ordered Ge₀.₅Si₀.₅O₂ (space group I4₁md, #109), Sn(Ge), 1 in 6 by SCAN (remark: doubtful: it includes the strain energy of another functional's geometry) -> substitution energy 1.1 eV
delta-WN(112̄0) slab, 8.6 Å film by PBE -> density of states within about 0.2 eV of the Fermi level 0.536 states/eV per atom
ordered Hg₀.₂Zn₀.₈S (space group R3m, #160) by Stillinger-Weber (force field) -> volume 21 Å³ per atom
CsRbPb₂Cl₃IBr₂ (space group Pmm2, #25) by PBEsol -> hole mass (harmonic mean over directions) 0.195 m_e, highest zone-centre vibration of the computed cell 211.2 cm⁻¹
α-Sr₂VO₄(001) slab, 12.6 Å film by r2SCAN -> density of states within about 0.2 eV of the Fermi level 0.325 states/eV per atom, spin polarisation near the Fermi level 96.27 %, largest spin moment on one atom 0.783 μB
IrO₂(001) slab (space group Pa3̄, #205), 9.7 Å film by r2SCAN -> surface energy 2.1 J/m²
Si₃GeSn₂(112̄0) slab (space group P3m1, #156), 8.4 Å film, hydrogen-capped by PBE -> ionization potential 4.6 eV
Sc₂InN₃(010) slab (space group Immm, #71), 6.8 Å film by PBE (remark: doubtful: it includes the strain energy of another functional's geometry) -> surface energy 1.0 J/m²